Computed values

With PET-OMat-S (machine-learned potential), we obtain for SnO2 (space group P42/nmc) (remark: doubtful: the cell is unstable against strain in DFT) an elastic constant C11 of 229.3 GPa, an elastic constant C12 of 237.0 GPa, an elastic constant C13 of 68.49 GPa, an elastic constant C33 of 165.3 GPa and an elastic constant C44 of -23.90 GPa.
Calculations on rock-salt LuSe (space group Fm-3m) with PET-OMat-S (machine-learned potential) yield an elastic constant C11 of 201.0 GPa, an elastic constant C12 of 32.19 GPa and an elastic constant C44 of 0.22 GPa.
With r2SCAN+rVV10, we obtain for Cr (space group Fm-3m) (remark: doubtful: the cell is unstable against strain in DFT) an elastic constant C11 of -26.93 GPa, an elastic constant C12 of 417.2 GPa and an elastic constant C44 of -166.3 GPa.
With SevenNet-l3i5 (machine-learned potential), we obtain for Sr2HfFeO6 (space group Fm-3m) an elastic constant C11 of 100.5 GPa, an elastic constant C12 of 117.6 GPa and an elastic constant C44 of 69.20 GPa.
Calculations on TiSi2C2Sn (space group P3m1) with SevenNet-l3i5 (machine-learned potential) yield an elastic constant C11 of 183.7 GPa, an elastic constant C12 of 116.5 GPa, an elastic constant C13 of 52.22 GPa, an elastic constant C33 of 226.4 GPa and an elastic constant C44 of -179.3 GPa.
With SevenNet-0 (machine-learned potential), we obtain for InAlSe3 (space group P63/mmc) an elastic constant C11 of 58.61 GPa, an elastic constant C12 of 68.69 GPa, an elastic constant C13 of 43.49 GPa, an elastic constant C33 of 104.1 GPa and an elastic constant C44 of 19.32 GPa.
With RPBE, we obtain for ordered KBr0.5I0.5 (space group P4/mmm) an elastic constant C11 of 29.59 GPa, an elastic constant C12 of 0.95 GPa, an elastic constant C13 of 1.33 GPa, an elastic constant C33 of 29.05 GPa and an elastic constant C44 of -0.53 GPa.
Calculations on Gd2CuS4 (space group I4/mmm) with SevenNet-0 (machine-learned potential) yield an elastic constant C11 of 169.4 GPa, an elastic constant C12 of 52.55 GPa, an elastic constant C13 of 60.38 GPa, an elastic constant C33 of 160.6 GPa and an elastic constant C44 of -43.49 GPa.
Calculations on Ga4NAsSb2 (space group R3m) with MACE-MPA-0 (machine-learned potential) yield an elastic constant C11 of 54.07 GPa, an elastic constant C12 of 52.31 GPa, an elastic constant C13 of 29.88 GPa, an elastic constant C33 of 102.1 GPa and an elastic constant C44 of 20.72 GPa.
With GFN1-xTB (tight binding), we obtain for CaF2-type NiSi2 an elastic constant C11 of 97.56 GPa, an elastic constant C12 of 97.29 GPa and an elastic constant C44 of 19.55 GPa.
Calculations on NiAgCu4Al2 (space group R3m) with EAM (force field) yield an elastic constant C11 of 166.4 GPa, an elastic constant C12 of 92.61 GPa, an elastic constant C13 of 71.32 GPa, an elastic constant C33 of 180.6 GPa and an elastic constant C44 of 15.40 GPa.
With PET-MAD-S 1.6 (machine-learned potential), we obtain for Ta4Ge3C (space group P-43m) an elastic constant C11 of 116.2 GPa, an elastic constant C12 of 112.5 GPa and an elastic constant C44 of -5.70 GPa.
With PET-OMat-S (machine-learned potential), we obtain for CoV2 (space group Fm-3m) (remark: doubtful: the cell is unstable against strain in DFT) an elastic constant C11 of 201.3 GPa, an elastic constant C12 of 148.9 GPa and an elastic constant C44 of -10.27 GPa.
With PET-OMat-S (machine-learned potential), we obtain for Pd4Au3Ag2Cd3 (space group P-3m1) an elastic constant C11 of 173.9 GPa, an elastic constant C12 of 93.19 GPa, an elastic constant C13 of 69.46 GPa, an elastic constant C33 of 188.9 GPa and an elastic constant C44 of 15.71 GPa.
Calculations on AgPd2Ge (space group Fm-3m) with PET-OMat-S (machine-learned potential) yield an elastic constant C11 of 121.8 GPa, an elastic constant C12 of 126.4 GPa and an elastic constant C44 of 4.14 GPa.
With DFT (PBE), we obtain for HfSnO4 (space group P-4m2) (at 20 GPa) an elastic constant C11 of 412.8 GPa, an elastic constant C12 of 308.8 GPa, an elastic constant C13 of 135.0 GPa, an elastic constant C33 of 389.4 GPa and an elastic constant C44 of -101.2 GPa.